Formula  Space group  System  Theory  Remark  Acceptor ionization energy [eV]  Energy separation between the deepest defect level and the nearest band edge [eV]
AgMg2InTe4 (silver magnesium indium telluride)  I-42m, no. 121  Cd_{In}  a hydrogen-like model (on r2SCAN+rVV10's band mass)  a hydrogen-like estimate  0.15  0.15
Cd7ZnTe8  F-43m  Li on Zn's site  a hydrogen-like model (on r2SCAN+rVV10's band mass)  a hydrogen-like estimate  0.08  0.08
Ba5Sc6O14 (barium scandium oxide)  Cmc21, no. 36  Cl_{i}  r2SCAN, against HSE06's band edges  -  1.27  1.27
Ge2N3H  Cmc21  H vacancy  r2SCAN, against HSE06's band edges  -  1.93  1.93
CdZnSi2As4  I-4  In on Si's site  r2SCAN, against HSE06's band edges  -  0.03  0.03
Be2SnGeAs4  I-4, no. 82  Mn_{Ge}  r2SCAN, against HSE06's band edges  -  0.30  0.48
ordered MgTe0.5Se0.5  R3m, no. 160  Tl_{Mg}  r2SCAN+rVV10, against HSE06's band edges  -  1.48  1.15
Ruddlesden–Popper Sr4Ti3O10  -  Lu_{Ti}  r2SCAN, against HSE06's band edges  -  0.70  0.70